| Formula | Symmetry | System | Functional | Remark | Result |
|---|---|---|---|---|---|
| orthorhombic PtPdY₂As₂ | Pmc2₁ | - | DFT (r2SCAN) | - | heat of formation -1.34 eV atom⁻¹ |
| SiC | - | sheet | TASK | - | CBM depth below vacuum 1.66 eV |
| Mg4Ag5Zn | P4/mmm | (110) surface, 6.9 Å film | r2SCAN+SOC | - | WF 4.09 eV |
| orthorhombic ZnNi₄O₅ (001) | Immm | 7.3 Å thick | DFT-PBEsol | not the ground state | mean density of states in a window of roughly ±0.2 eV centred on EF 0.646 states/eV per atom; spin polarisation of the electronic states near the Fermi level -26.76 %; maximum site-projected spin moment 1.278 μ_B |
| sodium metagallate (NaGaO₂) | - | slab cut parallel to the (010) plane, about 7 Å thick, with silver in place of the outermost sodium | HISS | - | theoretical Eg 3.32 eV |
| orthorhombic CuV | Pmma | - | DFT-PBEsol | - | cell volume per atom 12.0 A^3/atom |
| orthorhombic Pt₆Ge₃Si (010) | Amm2 | 5.2 Å thick | DFT (r2SCAN) | - | surface energy per unit area 1.25 J/m² |
| rhombohedral GaTi₃N | R-3m | - | DFT-PBEsol | - | cell volume per atom 13.4 A^3/atom |
| enargite-type copper(I) tetrathiophosphate | - | antimony dopant on a sulfur site (site 2 of 3), with 6.25% antimony | hybrid DFT (HSE06) | - | theoretical maximum bandgap in the neighbourhood of the Fermi energy 1.126 eV; theoretical electronic gap between occupied and empty levels 0.000 eV |
| tetragonal MgLiBN₂ | I-4m2 | - | HSEsol | - | theoretical Eg 3.70 eV |
| tetragonal RuGdSi (100) | P4/nmm | 10.4 Å thick | DFT (LDA) | - | net magnetic moment μ 2.38 μ_B/atom |
| tetragonal InIrY₂ | P4/mmm | - | hybrid DFT (HSE06) | - | mean density of states in a window of roughly ±0.4 eV centred on EF 0.457 states/eV per atom |
| monoclinic AlGa₇P₃As₅ | Cm | bismuth dopant on an arsenic site (site 4 of 5), 1/10 substitution | optB88-vdW | doubtful: it includes the strain energy of another functional's geometry | energy of substitution 1.33 eV |
| tetragonal Sn₄In₂PdSr₂ (101) | I4/mmm | 22.7 Å thick | hybrid DFT (HSE06) | - | theoretical Eg 0.00 eV |
| monoclinic Al₅Mn | P2₁/m | lead dopant on an aluminum site (site 4 of 4), 1/30 substitution | v2-sregTM | - | mean density of states in a window of roughly ±0.4 eV centred on EF 0.485 states/eV per atom |
| AgIrMoW | - | slab cut parallel to the (001) plane, ~10 Å thick, indexed on the ordered crystal's axes, outermost Mo replaced by Nb | rev-vdW-DF2 | - | WF 3.96 eV |